Simulation summary

Q: What does DFT-HSE06 give for trigonal strontium iron tin sulfide Sr3Fe2SnS9 in P-3m1, #164?
A: The DOS near EF (about ±0.4 eV) is 0.347 states/eV per atom, the spin polarisation in the vicinity of the Fermi level is -17.84 % and the maximum site-projected spin moment is 3.509 Bohr magnetons.

Q: What does DFT (LDA) give for cubic ScTiMn4 intermetallic in F-43m, #216 (magnetic configuration: parallel) (remark: doubtful: a missing or small moment may come from starting with too little spin, or none)?
A: The DOS near EF (about ±0.2 eV) is 1.518 states/eV per atom and the maximum site-projected spin moment is 0.001 Bohr magnetons.

Q: What does DFT-PBEsol give for monoclinic hafnium niobium oxide HfNbO4 in C2/m, #12?
A: The DOS near EF (about ±0.4 eV) is 0.320 states/eV per atom.

Q: What does DFT-PBEsol give for Zn4SeSTe2 in I-4?
A: The mh* (harmonic average over directions) is 0.251 m0.

Q: What does r2SCAN+rVV10+SOC give for C10H10F6IN2P in C2/m?
A: The mh* (harmonic average over directions) is 1.936 m0.

Q: What does Hartree-Fock give for tetragonal YbFCl in P4/nmm, #129 (under 6 GPa) (remark: 4f levels left out)?
A: The 50th-percentile optical transition energy is 20.56 eV.

Task: estimate the vdW-DF3-opt2 result for Hf4Co2Cu in R-3m (+2.4% uniaxial strain along [0001]).
Answer: DOS near EF (about ±0.2 eV) 0.986 states/eV per atom

Q: What does PET-OMAD-S (machine-learned potential) give for CdMg3Zn4Se8 in P3m1?
A: The lowest Γ-point phonon frequency excluding acoustic modes (imaginary reported as negative) is 18.71 cm^-1.

Task: estimate the MS0 result for tetragonal NiCo2GeSi2 in P4/mmm, #123 (remark: doubtful: it includes the strain energy of another functional's geometry).
Answer: formation energy per atom -0.2 eV per atom

Q: What does DFT-r2SCAN give for tetragonal Ti3Ru2Pt intermetallic in P4/mmm, #123?
A: The DOS near EF (about ±0.2 eV) is 0.850 states/eV per atom.

Task: estimate the SevenNet-0 (machine-learned potential) result for a 2D form of tantalum sulfide TaS2 (remark: without LO-TO splitting).
Answer: highest optical phonon frequency at Γ 348 cm^-1

Task: estimate the DFT-r2SCAN result for orthorhombic Nb3SiC in Cmcm, #63.
Answer: formation energy per atom -0.7 eV per atom

Q: What does DFT-r2SCAN give for YAuGa in C2/m?
A: The DOS near EF (about ±0.2 eV) is 0.349 states/eV per atom, the G_VRH is 51.72 GPa, the VRH Young's modulus is 132.3 GPa, the polycrystalline Poisson's ratio ν (Hill average) is 0.279, the longitudinal sound speed in the polycrystalline material is 4.207 km/s and the polycrystalline transverse sound velocity is 2.328 km/s.

Q: What does DFT-PBEsol give for MnFeHfGe2 in I-4m2?
A: The lowest Γ-point phonon frequency excluding acoustic modes (imaginary reported as negative) is 101.0 cm^-1.

Q: What does rSCAN give for trigonal Ta2Re7 intermetallic in P-3m1, #164?
A: The DOS near EF (about ±0.2 eV) is 0.710 states/eV per atom.

Q: What does DFT-PBEsol give for Fe2Pb in P-3m1?
A: The formation energy per atom is 0.5 eV per atom.